Computed values

Calculations on Ca on Zr's site next to a vacancy of O in monoclinic ZrO2 (P21/c) (charge -2, on the O site with 3 Zr at 2.05 to 2.16 Å, atom: Zr with 6 O at 2.05 to 2.33 Å, 2.0 Å from the defect) with r²SCAN ΔSCF (remark: such values missed their lab check, which had only other elements) yield a Zr 3d XPS chemical shift relative to the defect-free host of -1.62 eV, an initial-state Zr 3d binding-energy shift with respect to the pristine crystal of -0.82 eV and a final-state relaxation contribution to the Zr 3d BE shift from the perfect-lattice value of -0.80 eV.
With PBEsol ΔSCF on HSE06 geometries, we obtain for a Zr atom (bonded to 6 O at 1.97 to 2.23 Å; 2.4 Å from the defect's centre; 3.8 Å into the orthorhombic Hf0.5Zr0.5O2 from the interface) at an O vacancy (charge +2; 5.9 Å into the orthorhombic Hf0.5Zr0.5O2 from the interface) in a stack of orthorhombic Hf0.5Zr0.5O2(100) on amorphous SiO2 (remark: atoms' shifts narrowly missed their lab check; one small model of the interface; the alloy is an ordered stand-in) a Zr 3d core-level shift vs. the average line in pristine orthorhombic Hf0.5Zr0.5O2 of 0.23 eV, an initial-state ΔE_B of Zr 3d relative to the mean line in orthorhombic Hf0.5Zr0.5O2 without the defect of 0.20 eV and a total minus initial-state Zr 3d binding-energy shift, both referenced to the average inside orthorhombic Hf0.5Zr0.5O2 without the defect of 0.03 eV.